Simulation summary

Within HSE06-D3(BJ)//r²SCAN+rVV10, the etch step (*O)2SiF2 + HF(g) + NH3(g) → (*O)SiF3 + *OH + NH3(g) (HF breaking the Si-O back bond, with NH3 as the proton's relay) on amorphous SiO2 slab carrying 4.1 F atoms per nm² of surface (fourfold-coordinated Si, initially 1.56/1.58 Å from its F neighbors and 1.60/1.61 Å from its O neighbors, 1.61 Å bond dissociates, 1.45 nm² simulation cell) (remark: one edge is a state of the slab's back; one patch of a glass that a learned potential made; one site of one small amorphous model; the saddle covers only a later part of the step; the surface is metastable, as it has a lower form) is found to have a calculated electronic band gap of the thin slab in the transition structure, with surface states included of 7.27 eV.

The etch step (*Si)(*SiH)2SiH + H2O(g) → (*SiH)2SiH(OH) + *SiH (H2O breaking the Si-Si back bond) on Si(110), with one H on each top Si atom (1.25 nm² cell) was studied in HSE06-D3(BJ)//r²SCAN+rVV10 (remark: its k-points omit Γ, so the gap may be too wide), where its calculated band gap of the thin slab before the reaction step, including surface states equals 2.51 eV, its highest occupied level of the slab relative to the vacuum level before reaction equals -5.54 eV, its energy of the lowest unoccupied state of the initial slab, referenced to vacuum equals -3.03 eV, its calculated electronic band gap of the thin slab in the transition structure, with surface states included equals 2.36 eV and its calculated bandgap of the thin slab with surface states in the adsorbed-product configuration equals 2.55 eV.

Within HSE06-D3(BJ)//r²SCAN+rVV10, the etch step (*Ge)2(*GeH)Si(OH) + H2O(g) → (*Ge)(*GeH)Si(OH)2 + *GeH (H2O breaking the Si-Ge back bond) on (100)-oriented Si0.5Ge0.5 with a 2×1 surface whose dimer atoms each carry one H (Si center, neighbors before reaction O (1.66 Å), Ge (2.39 Å), Ge (2.39 Å) and Ge (2.46 Å), scission of the 2.39 Å bond, 1.22 nm² cell) (remark: its k-points omit Γ, so the gap may be too wide; one random arrangement of the alloy) is found to have a calculated band gap of the thin slab before the reaction step, including surface states of 2.03 eV, a highest occupied level of the slab relative to the vacuum level before reaction of -5.14 eV, an energy of the lowest unoccupied state of the initial slab, referenced to vacuum of -3.10 eV, a calculated electronic band gap of the thin slab in the transition structure, with surface states included of 1.76 eV and a calculated bandgap of the thin slab with surface states in the adsorbed-product configuration of 2.13 eV.

The etch step (*N)2(*NH)Si(OH) + HF(g) → (*N)(*NH)SiF(OH) + *NH (HF breaking the Si-N back bond (to *N)) on β-Si3N4(0001) with OH and NH coverages of 6.0 and 6.0 nm⁻² (1.50 nm² surface cell) was studied in r²SCAN+rVV10 (remark: one edge is a state of the slab's back; the surface is metastable, as it has a lower form), where its calculated band gap of the thin slab before the reaction step, including surface states equals 4.63 eV and its calculated bandgap of the thin slab with surface states in the adsorbed-product configuration equals 4.64 eV.